Calculated properties

[r2SCAN+rVV10//rev-vdW-DF2] the reaction CH3C(O)CC(CH3)O* → CH3C(O)CC(CH2)O* + H* on Mo(110) (remark: the same calculation in rev-vdW-DF2 missed its lab check): energy barrier for the surface reaction from the adsorbed initial state = 0.61 eV
[rev-vdW-DF2] surface reaction Al(C2H5)3(a) → Al(C2H5)2(a) + C2H5(a) on Al-terminated θ-CuAl2(001) with a pre-existing C2H5 adlayer of density 4.1 nm⁻², surface cell area 1.46 nm² (remark: this method missed its lab check on clean surfaces' barriers; the surface itself rearranges; the layer rearranges into a higher form than its reference, and a lower one may exist; getting through the layer probably has a higher barrier): energy barrier for the surface reaction from the adsorbed initial state = 0.20 eV